Q: What does HSE06 give for a (001)-oriented surface of CsGaS2-mC16 (11.1 Å film)?
A: The ionization energy is 5.94 eV.

Task: estimate the PBE+D3(BJ) result for a (11-20)-oriented surface of CdZn2S2Se in P3m1, no. 156 (5.9 Å film).
Answer: ionization energy 5.86 eV

Task: estimate the HSE06 result for a (100)-oriented surface of α-cristobalite SiO2 (10.1 Å film).
Answer: ionization energy 8.16 eV
When SiO2 (amorphous) is measured, the ionisation energy is 9.4 eV.

Q: What does PBE give for a (10-10)-oriented surface of ordered Hf0.5Zr0.5C in R-3m, no. 166 (3.8 Å film)?
A: The ionization energy is 3.34 eV.

Task: estimate the PBE result for the (11-20) surface of CdHgS2 in R3m (6.3 Å film).
Answer: ionization energy 5.76 eV

Task: estimate the HSE06 result for a neutral Se vacancy (V_Se) (next to 2 Bi and 4 Sb) in a sheet of BiSb3Se3Te3 (20-atom cell) (remark: doubtful).
Answer: ionization energy 4.51 eV

Q: What does HSE03 give for a (10-10)-oriented surface of Pb3STe2 in P-3m1, no. 164 (15.6 Å film)?
A: The ionization energy is 4.85 eV.

Q: What does PBE give for a (001)-oriented surface of ScLuO3 in C2/m, no. 12 (11.7 Å film)?
A: The ionization energy is 6.07 eV.